crystal  symmetry  case  theory  energy of the lowest unoccupied d state above the CBM (G0W0 from r2SCAN+U) [eV]
rhombohedral Mg₃NiO₄  R3̄m  start: r²SCAN+U  spin-polarised G0W0 from r2SCAN+U  0.00
trigonal BaFeTeO₆  P312  start: r²SCAN+U  spin-polarised G0W0 from r2SCAN+U  1.14